Calculated properties

crystal	symmetry	case	theory	result	expt.
rock-salt ZnO	Fm-3m	-	PBEsol	calculated VBM–CBM gap 0.8 eV	ZnO (phase not stated): band gap = 3.2 eV (probably optical gap)
GaFeO3	R-3	-	WC	maximum atom-resolved spin moment 3.851 μ_B	GaFeO3 (Pc2_1n, Pna21): ordered moment = 3.9 μB (for Fe, Fe1 site)
Be2Mn	P63/mmc	+1.6% biaxial strain in the (0001) plane	TPSS	N(E) within ~0.4 eV of E_F 0.674 states/eV per atom	-
ordered Ga0.5Al0.5As	Cm, #8	uniaxial strain ∥ [100]: +0.8%	LDA	electron effective mass 0.06 m_e	-